When AlGaCuTa (space group Pmmm) is calculated with GGA-PBEsol, the formation energy is -0.24 eV/atom.

When Ru₂GeSn (space group P4/mmm) is calculated with optB86b-vdW, the formation energy is -0.13 eV/atom.

When CaMgIn (space group P4/nmm) is calculated with GGA-PBEsol, the formation energy is -0.35 eV/atom.

When In3GaSbAs3 (space group P3m1) is calculated with DFT-LDA, the formation energy is -0.14 eV/atom.

When Ga₃InAsSb₃ (space group R3m) is calculated with r²SCAN, the formation energy is -0.23 eV/atom.

When LuSeF (space group P-6m2) is calculated with DFT-LDA (remark: doubtful: it includes the strain energy of another functional's geometry), the formation energy is -2.90 eV/atom.

When Pd₄Nb (space group I4/m) is calculated with MS2 (remark: doubtful: it includes the strain energy of another functional's geometry), the formation energy is -0.37 eV/atom.

When Cu₂K₂SeTe (space group P-6m2) is calculated with PET-MAD-S 1.6 (machine-learned potential), the formation energy is -0.76 eV/atom.

When Pd₃Sr₂Ge (space group R-3m) is calculated with SCAN+rVV10, the formation energy is -0.74 eV/atom.

We ran optB86b-vdW on C₂GeSi₂ (space group R-3m) (remark: doubtful: it includes the strain energy of another functional's geometry) and found that its formation energy is 0.85 eV/atom.

We ran HSE on Ag₂POF₅ (space group Imm2) and found that its formation energy is -1.92 eV/atom.

When AlZnPtRu (space group F-43m) is calculated with revTPSS, the formation energy is -0.63 eV/atom.

When B₃N₂As (space group C222) is calculated with r²SCAN, the formation energy is -0.21 eV/atom.

We ran AM05 on ZnCd₄S₄Se (space group R3m) (remark: doubtful: it includes the strain energy of another functional's geometry) and found that its formation energy is -0.60 eV/atom.

When Pt₂MoW (space group P4/mmm) is calculated with PET-OMat-S (machine-learned potential), the formation energy is -0.23 eV/atom.

We ran MS-B86bl on ScTi3Sb2P2 (space group P3m1) and found that its formation energy is -0.99 eV/atom.

When ZnLiCl₃ (space group Cmc2₁) is calculated with r2SCAN+D3(BJ), the formation energy is -1.70 eV/atom.

We ran GGA-PBEsol on SrCu2Cd (space group R-3m) and found that its formation energy is -0.08 eV/atom.

We ran AM05 on Ga7PAs4Sb2 (space group R3m) (remark: doubtful: it includes the strain energy of another functional's geometry) and found that its formation energy is -0.25 eV/atom.

We ran r²SCAN on SrCo2In2 (space group I4/mmm) and found that its formation energy is 0.16 eV/atom.

We ran HSE on PtNbGe (space group P2₁/m) and found that its formation energy is -0.56 eV/atom.

We ran GGA-PBEsol on TaNbSiC3 (space group P3m1) and found that its formation energy is 0.08 eV/atom.

When Te4O4Se3S (space group Cm) is calculated with r²SCAN (remark: doubtful: it includes the strain energy of another functional's geometry), the formation energy is -0.48 eV/atom.

When Ta3W6NbNi2 (space group Immm) is calculated with PET-OMat-S (machine-learned potential), the formation energy is 0.07 eV/atom.